TeSe5 in C2; HSE06 + SOC; intrinsic Seebeck coefficient at 900 K with DOS scattering -575 μV K⁻¹
MgAgAs-type SnAuSc; r²SCAN + SOC (remark: The undoped crystal's own electrons and holes change the coefficient by 10 μV/K or more up to 10¹⁹ per cm³ at 300 K, up to 10²⁰ at 600 K and up to 10²⁰ at 900 K, and the second set's often at heavier doping and lower temperature too. Those values, of which some even have their sign reversed, hang on the gap, and on giving electrons and holes the same relaxation time. r2SCAN usually makes a gap too narrow. HSE06 gives these bands a gap of 0.17 eV); intrinsic Seebeck coefficient at 300 K with DOS scattering 88 μV K⁻¹; intrinsic Seebeck coefficient at 600 K with DOS scattering 53 μV K⁻¹; intrinsic Seebeck coefficient at 900 K with DOS scattering 40 μV K⁻¹
Bi₃Sr₂ in Pnna; r²SCAN + SOC (remark: The undoped crystal's own electrons and holes change the coefficient by 10 μV/K or more up to 10²¹ per cm³ at 300 K, up to 10²¹ at 600 K and up to 10²¹ at 900 K, and the second set's often at heavier doping and lower temperature too. Those values, of which some even have their sign reversed, hang on the overlap, and on giving electrons and holes the same relaxation time. r2SCAN can close a real gap. HSE06 gives these bands no gap); intrinsic Seebeck coefficient at 300 K with DOS scattering -6 μV K⁻¹; intrinsic Seebeck coefficient at 600 K with DOS scattering -11 μV K⁻¹; intrinsic Seebeck coefficient at 900 K with DOS scattering -19 μV K⁻¹
Bi₂HoO₄Br in P4/mmm; r²SCAN + SOC; intrinsic Seebeck coefficient at 900 K with DOS scattering -910 μV K⁻¹